First-principles data

Q: What does r2SCAN+rVV10 give for rhombohedral NaSnS₂ in R3̄m, #166?
A: The spin polarization of the current (negative for minority spin) is 0.00 %, the rms group velocity of electrons at the Fermi energy is 3.77 10⁵ m/s, the ħω_p (minimum over directions) is 2.10 eV, the ρ × λ is 20.7 10⁻¹⁶ Ω m², the best-axis ρλ product is 16.8 10⁻¹⁶ Ω m² and the (ρλ)_max (worst axis) is 38.3 10⁻¹⁶ Ω m².

Task: estimate the r2SCAN+rVV10 result for tetragonal GeClF₂ in I4/mcm, #140.
Answer: spin polarization of the current (negative for minority spin) 0.00 %, rms group velocity of electrons at the Fermi energy 9.37 10⁵ m/s, ħω_p (minimum over directions) 2.73 eV, ρ × λ 27.3 10⁻¹⁶ Ω m², best-axis ρλ product 13.7 10⁻¹⁶ Ω m² and (ρλ)_max (worst axis) 54.5 10⁻¹⁶ Ω m²